Simulation summary

We ran r2SCAN+SOC on Ti2AuB2 [Cmmm] and found that its formation energy from the elements is -0.8 eV/atom. We ran r2SCAN+D3(BJ) on AgH2N [P-421m] and found that its formation energy from the elements is 0.2 eV/atom. We ran HSE06 on FeCo2PdN (iron cobalt palladium nitride) [P4/mmm, tetragonal] (shear strain of +1.12% between the [110] and [001] directions) and found that its D(E) averaged from about 0.2 eV below to about 0.2 eV above EF is 0.241 states/eV per atom, its spin polarization near the Fermi level is -70.13 %, its max. atomic spin moment ms is 3.296 μB, its elastic strain energy is 0.330 meV per atom and its shear stress τ is 0.780 GPa. When CdSiP2 chalcopyrite ((001)-plane biaxial strain: -1.5%) is calculated with r2SCAN, the elastic strain energy is 3.388 meV per atom and the average in-plane normal stress (+ tensile, − compressive) is -1.680 GPa. We ran rigid-ion Morse (force field) on MgTiO3 (magnesium titanium oxide) [Cmc2_1, orthorhombic] and found that its lowest optical-branch frequency at the BZ center (negative for an imaginary mode) is 144.5 cm^-1. We ran r2SCAN on YCu3P (yttrium copper phosphide) [P4mm, tetragonal] and found that its D_calc is 6.776 g/cm³, its nearest-neighbor distance averaged over all atoms is 2.439 Å, its length of lattice vector a is 3.843 Å, its c-axis lattice parameter is 5.152 Å and its average distance from the Cu site to its first coordination shell is 2.345 Å. When VW2B2 (vanadium tungsten boride) [P4/mbm, tetragonal] is calculated with PET-OMAD-S (machine-learned potential), the atomic volume is 11 Å³ per atom. When ScY2LuO6 (scandium yttrium lutetium oxide) [P3m1, trigonal] is calculated with HSE06, the D_calc is 6.464 g/cm³, the nearest-neighbor distance averaged over all atoms is 2.198 Å, the length of lattice vector a is 3.567 Å, the c-axis lattice parameter is 11.51 Å and the mean Sc-site bond distance (CN = 7) is 2.279 Å.